First-principles data

Task: estimate the RPBE result for CSi2(100) surface [No. 44] (6.4 Å thick film).
Answer: theoretical E_gap 0.30 eV

Q: What does LDA give for NbTiS4 [No. 31]?
A: The theoretical E_gap is 0.00 eV.

Q: What does HSE06@PBE give for Ge2SbAlSe5 [No. 156]?
A: The theoretical E_gap is 0.63 eV.

Q: What does HSE06@PBE give for KN3 [No. 12]?
A: The theoretical E_gap is 5.37 eV.

Q: What does PBE0@PBE give for tetragonal GeO2(100) surface (6.6 Å thick film)?
A: The theoretical E_gap is 4.91 eV.
Measurements on bulk GeO2 (rutile, P42/mnm) find a band gap of 4.68 eV.

Q: What does r²SCAN give for beta-PbF2(111) surface (10.2 Å thick film)?
A: The theoretical E_gap is 4.63 eV.
Experiment gives bulk PbF2 (cubic, Fm-3m) a band gap of 5.0 eV.

Q: What does revPBE give for c-BN?
A: The theoretical E_gap is 4.59 eV.
Experiment gives BN (F-43m) a band gap of 6.0 eV (cubic (zincblende), indirect).

Task: estimate the HSE06@PBE result for Cd6SeSTe4 [Cm].
Answer: theoretical E_gap 1.00 eV